DFT results

C15 YPt$_2$(100)/tetragonal HfO$_2$(100) interface by r2SCAN+rVV10 => minimum distance across the interface d$_{min}$ 2.23 Å, dipole-induced potential shift at the interface 0.00 eV
P42/mnm MoO2(101) on P63mc InN(10-10) by r2SCAN+rVV10 => minimum distance across the interface d$_{min}$ 1.81 Å, dipole-induced potential shift at the interface -0.92 eV
Fddd BaAu2P4(001) on R3m BaTiO3(11-20) by r2SCAN+rVV10 => minimum distance across the interface d$_{min}$ 1.67 Å
tetragonal TiAl(110)/rhombohedral RbTmO$_2$(0001) interface by r2SCAN+rVV10 => minimum distance across the interface d$_{min}$ 3.97 Å, dipole-induced potential shift at the interface 2.67 eV